First-principles data

Task: estimate the r2SCAN result for monoclinic BaBO2(OH) (P2_1/c).
Answer: nearest neighbours (H–O) 1.01 Å, nearest neighbours (B–O) 1.35 Å and nearest neighbours (Ba–O) 2.66 Å

Q: What does r2SCAN give for cubic K2NpPuO6 (Fm-3m)?
A: The nearest neighbours (Np–O) is 2.07 Å, the nearest neighbours (Pu–O) is 2.21 Å and the nearest neighbours (K–O) is 3.03 Å.

Task: estimate the r2SCAN+rVV10 result for Li3CuI4 (I-42m).
Answer: nearest neighbours (Cu–I) 2.62 Å and nearest neighbours (Li–I) 2.73 Å

Q: What does r2SCAN+rVV10 give for C10H8O2 (P-1)?
A: The nearest neighbours (C–H) is 1.07 Å, the nearest neighbours (C–C) is 1.20 Å and the nearest neighbours (C–O) is 1.23 Å.